{"compound": "reaction Al(C2H5)2(Cp)* → Al(C2H5)2* + (Cp)* on Al/Cu-terminated η2-CuAl(001) (axes b < c < a)", "method": "r2SCAN+rVV10//rev-vdW-DF2", "remark": "the same calculation in rev-vdW-DF2 missed its lab check; an adsorbate's ring lies on the surface, and has nearly left its metal", "Ea from the adsorbed reactant [eV]": 0.21}
{"compound": "pristine Cu(110)", "system": "ordered monolayer of the phosphonic acid C4H11O3P (R-PO(OH)2 → RPO3H* + ½ H2, R = butyl), 4.46 molecules per nm², 2 per cell", "method": "rev-vdW-DF2", "remark": "this kind of calculation missed its lab check; such tilts were far too large", "mean tilt angle θ of the tails relative to the surface normal [deg]": 41}